Calculated properties

DFT (r2SCAN) run on AlNa3F6 (space group I4/mmm, No. 139), under 15 GPa finished: effective mass of electrons = 0.61 mₑ
WC run on Sn2SrRb2S4 (space group C2/m, No. 12) finished: effective mass of electrons = 0.41 mₑ
DFT (r2SCAN) run on orthorhombic CdP2, under 4 GPa finished: effective mass of electrons = 0.49 mₑ
DFT (r2SCAN) run on SiO2 (space group P2_1/c, No. 14), ε_biax = -1.5% in the (100) plane finished: effective mass of electrons = 0.56 mₑ [experiment: SiO2 (amorphous): electron mass 0.5 m_e (film, tunnelling effective mass, thermally grown thin oxide, Fowler-Nordheim tunnelling)]
DFT (PBEsol) run on Al3B2As5 (space group Imm2) finished: effective mass of electrons = 0.30 mₑ
GLLB-SC run on alpha-WO3 (space group P4/nmm, No. 129), +2.25% shear deformation between [100] and [001] (remark: doubtful) finished: effective mass of electrons = 0.37 mₑ [experiment: unstrained WO3 (P21/c): electron mass 0.9 m_e (298 K, approximate value)]
optB88-vdW run on PdS2Br6 (space group P-1), at 2 GPa finished: effective mass of electrons = 0.46 mₑ
HSE06+D3(BJ) run on SnZnSe2 (space group P3m1) finished: effective mass of electrons = 0.40 mₑ
vdW-DF run on Al4ZnAs4S (space group R3m, No. 160) finished: effective mass of electrons = 0.19 mₑ
DFT (r2SCAN) run on SnNa2Te3 (space group Cmc2_1, No. 36) finished: effective mass of electrons = 1.56 mₑ
GAM run on NiN4H6O4 (space group C2/m, No. 12), under 2 GPa (remark: doubtful) finished: effective mass of electrons = 1.83 mₑ
DFT (r2SCAN) run on wurtzite BeTe (space group P6_3mc, No. 186) finished: effective mass of electrons = 0.35 mₑ
N12 run on PtSrTeO6 (space group P312, No. 149) (remark: doubtful) finished: effective mass of electrons = 2.35 mₑ
DFT (r2SCAN) run on HfSiO4 (space group I4_1/amd, No. 141), +0.75% uniaxial strain parallel to [110] (remark: doubtful) finished: effective mass of electrons = 2.52 mₑ
BEEF-vdW run on ScTaN2O (space group P4mm) finished: effective mass of electrons = 0.37 mₑ
DFT (r2SCAN) run on MgHgS2 (space group P3m1), at 2 GPa finished: effective mass of electrons = 0.16 mₑ